magnesium molybdate (space group C2/c, no. 15) by hybrid DFT (HSE06) (remark: doubtful: it includes the strain energy of another functional's geometry) -> E − E(Cmcm) 47.13 meV atom⁻¹
ZrSi2 (space group P6/mmm) by DFT (LDA) (remark: doubtful: it includes the strain energy of another functional's geometry) -> E − E(Cmcm) 373.0 meV atom⁻¹
ZrSi (space group F-43m) by hybrid DFT (HSE06) (remark: doubtful: it includes the strain energy of another functional's geometry) -> E − E(Cmcm) 1431 meV atom⁻¹
nickel monoboride (space group I4₁/amd, no. 141) by hybrid DFT (HSE06) (remark: doubtful: it includes the strain energy of another functional's geometry) -> E − E(Cmcm) 31.69 meV atom⁻¹